bare TiN(100) versus amorphous SiO2 with 4.1 OH per nm², initial uptake of tricarbonyl(trimethylenemethane)ruthenium after the inhibitor acetic acid (100 Pa; a full layer wherever it stays), precursor at 10 Pa by transition-state theory on rev-vdW-DF2//r²SCAN+rVV10 (no better than guessing on published processes) (remark: this method missed its lab check on sticking probabilities; first steps on ideal surfaces, not a film's selectivity; one patch of a glass that a learned potential made; the limits are for a further step that takes 1 s or no time; the reference surface relaxed to a lower form; the slab has a lower form; this approach missed its lab check on selectivity; uptake on SiO2 may be too high; uptake on TiN(100) may be too low) => lower bound on log₁₀(r_TiN(100)/r_SiO₂) at 150 °C -24.2, upper end of the estimated range of log10 of the TiN(100)-to-SiO₂ uptake rate ratio at 150 °C -22.9